DFT results

We ran WC on VCrPt6 in P4/mmm, no. 123 and found that its N(E) within ~0.2 eV of EF is 0.971 states/eV per atom, its spin polarization around the Fermi energy is 51.90 % and its largest on-site spin moment is 3.218 Bohr magnetons.